First-principles data

r²SCAN+rVV10 on r²SCAN geometries predicts that (110) cleavage through a layer of interstitial H in Nb (columbium) in Im3̄m (3.24 H per nm² or 1 per 4 primitive cells of the plane, neutral cell, cut between atomic planes 2.34 Å apart) has a change in the relaxed work of separation per H atom (its segregation energy from the crystal to the new surface, negative if it embrittles) of -0.52 eV and a relative change in the relaxed work of separation (from the pure crystal's) of -5.4 %. RPBE on rescaled r²SCAN geometries gives (111) cleavage through a layer of interstitial H in Rh (elemental rhodium) in Fm3̄m (31.98 H per nm² or 2 per primitive cell of the plane, neutral cell, cut between atomic planes 2.19 Å apart) (remark: the guests' form in the crystal is probably only metastable) a change in the relaxed work of separation per H atom (its segregation energy from the crystal to the new surface, negative if it embrittles) of -0.69 eV and a relative change in the relaxed work of separation (from the pure crystal's) of -94.0 %.